Computed values

We ran r2SCAN meta-GGA on ordered PtHg₀.₅Zn₀.₅ (space group P4/mmm) and found that its modulus of rigidity is 45 GPa and its Young's modulus E is 125 GPa.